Calculations on Nb3V2Cr in Cmmm with LAK yield a calculated bandgap of 0.0 eV.
With DFT-HSE06, we obtain for LiGaC in F-43m a calculated bandgap of 1.7 eV.
With HSE12s, we obtain for Co2AlSi2 in P-3m1 (-0.75% biaxial strain parallel to (10-10)) a N(E) within ~0.2 eV of EF of 0.218 states/eV per atom, a strain energy per atom of 1.934 meV atom⁻¹ and a direction-averaged in-plane stress σip (positive for tension) of -3.582 GPa.
Calculations on laitakarite (Bi4Se2S) (under 1.5 GPa pressure) with HISS yield a N(E) within ~0.2 eV of EF of 0.058 states/eV per atom.